DFT results

## Hf4ZrN5 [R-3m]
LAK results
remark: doubtful: it includes the strain energy of another functional's geometry
E_form: -1.80 eV per atom

## HfZr2TiO8 [C222, orthorhombic], -2% biaxial strain in the (001) plane
GW (G₀W₀@PBE) results
calculated minimum direct band gap: 4.715 eV

## Ge4SnS3Te2 [I4mm, tetragonal]
PET-OMat-S (machine-learned potential) results
remark: without LO-TO splitting
top zone-centre optical mode: 281 1/cm

## Se [P3121, trigonal]
GGA-PBE results
calculated band gap Eg: 0.42 eV
observed: band gap = 1.74 eV (hexagonal, 300 K, direct)

## NaBiSn2O6 [P4mm, tetragonal]
GGA-PBE results
mean atomic volume: 14.9 Å^3/atom

## GeSb2Te4, 2D sheet
PBE0@PBE results
calculated minimum direct band gap: 1.412 eV

## Cs2PbSnBr6 [P4/m, tetragonal]
PET-OMat-S+D3(BJ) (machine-learned potential) results
E_form: -1.53 eV per atom

## W3MoO12 [Cm], +2.4% uniaxial strain along [100]
GGA-PBEsol results
remark: doubtful
electron effective mass m*: 0.44 m_0

## FeCo2CSn [P4/mmm, tetragonal]
revPBE results
calculated band gap Eg: 0.00 eV

## Sr2TlAsI2 [P-6m2, hexagonal], +2.25% biaxial strain in the (0001) plane
GGA-PBE results
mean atomic volume: 40.3 Å^3/atom

## anatase TiO2 [I41/amd]
SCAN results
calculated minimum direct band gap: 2.818 eV
observed: smallest direct gap = 3.5 eV (anatase)

## HfSSe [P3m1, trigonal]
B3LYP results
calculated minimum direct band gap: 2.810 eV